When Zr-site Rh in amorphous ZrB$_2$ (mean of the per-site values) is calculated with PBEsol on r²SCAN geometries (remark: not checked against measurements; a learned potential made the glass; some hops differ from the host atom's; sites were chosen for an easy hop of the host's atom), the binding energy to a neighbouring Zr vacancy (positive if they attract) is 0.09 eV and the activation energy of the vacancy hop relative to Zr's own (barrier difference less binding) is 0.24 eV. When Zr-site Nb in amorphous Zr$_{41}$Si$_{11}$N$_{48}$ (mean of the per-site values) is calculated with RPBE on r²SCAN geometries (remark: not checked against measurements; a learned potential made the glass; sites were chosen for an easy hop of the host's atom), the binding energy to a neighbouring Zr vacancy (positive if they attract) is 0.00 eV. We ran PBEsol on r²SCAN geometries on Zr-site Sn in amorphous Cu$_{50}$Zr$_{50}$ (mean of the per-site values) (remark: not checked against measurements; a learned potential made the glass; only 1 site gave a value; sites were chosen for an easy hop of the host's atom) and found that its binding energy to a neighbouring Zr vacancy (positive if they attract) is -0.03 eV and its barrier to hop into a neighbouring Zr vacancy is 0.48 eV. We ran PBEsol on r²SCAN geometries on Zr-site Nb in amorphous ZrB$_2$ (mean of the per-site values) (remark: not checked against measurements; a learned potential made the glass; sites were chosen for an easy hop of the host's atom) and found that its binding energy to a neighbouring Zr vacancy (positive if they attract) is -0.06 eV, its barrier to hop into a neighbouring Zr vacancy is 2.03 eV and its activation energy of the vacancy hop relative to Zr's own (barrier difference less binding) is 0.69 eV. When Zr-site Ag in amorphous Zr$_{41}$Si$_{11}$N$_{48}$ (mean of the per-site values) is calculated with PBEsol on r²SCAN geometries (remark: not checked against measurements; a learned potential made the glass; some hops differ from the host atom's; some hops don't start from their lowest state; sites were chosen for an easy hop of the host's atom), the binding energy to a neighbouring Zr vacancy (positive if they attract) is -0.66 eV and the activation energy of the vacancy hop relative to Zr's own (barrier difference less binding) is -0.92 eV. We ran r2SCAN on Zr-site Ag in amorphous Ru$_{50}$Zr$_{50}$ (mean of the per-site values) (remark: not checked against measurements; a learned potential made the glass; only 1 site gave a value; sites were chosen for an easy hop of the host's atom) and found that its binding energy to a neighbouring Zr vacancy (positive if they attract) is -0.02 eV.